Computed values

Li2WSiN4 (I-42m), face: (0 0 1) by r2SCAN+rVV10 -> relative area of the {001} form in the equilibrium morphology 25 %
triclinic Ag$_8$PbMg$_{16}$CdGa$_6$S$_{32}$ (P1, #1), (110) surface by r2SCAN (remark: may be polar) -> surface energy σ 0.52 J/m^2
hexagonal Be$_2$TiN$_2$ (P6$_3$/mmc, #194) by r2SCAN -> shear modulus G 221 GPa, Young's modulus (Y) 511 GPa
cubic Mg$_6$B$_{14}$O$_{26}$(SO$_4$) (F23, #196) by r2SCAN -> shear modulus G 96 GPa, Young's modulus (Y) 239 GPa
orthorhombic Si$_3$C$_2$ (Pnna, #52) by HSE06 -> calculated min. direct gap 2.75 eV
tetragonal TlSe$_2$ (I4/mcm, #140) by r2SCAN+rVV10 -> volume per atom 27.1 A^3/atom
cubic Hf$_6$Zn$_6$N (Fd-3m, #227), (111) surface by r2SCAN (remark: on the second side of (111), next to Hf and Zn) -> r2SCAN dissociative adsorption energy of H$_2$ (adjacent fragments) -1.71 eV
orthorhombic SrPtO$_3$ (Pnma, #62) by r2SCAN -> crystal density 7.87 g/cm3, decomposition energy (negative if stable) 12 meV atom⁻¹, atomization energy per atom 4.91 eV/atom
TbSnGe (Cmcm) by r2SCAN -> shear modulus G 46 GPa, Young's modulus (Y) 114 GPa
rhombohedral Mg$_5$SeS$_4$ (R3m, #160) by r2SCAN -> shear modulus G 47 GPa, Young's modulus (Y) 117 GPa
tetragonal NaLiCa$_2$Lu$_2$Si$_2$O$_8$F$_4$ (I4$_1$/acd, #142), (110) surface by r2SCAN (remark: perhaps lowered by a distortion) -> surface energy σ 1.30 J/m^2
CrTeO6 (#4) by HSE06 -> calculated bandgap 2.95 eV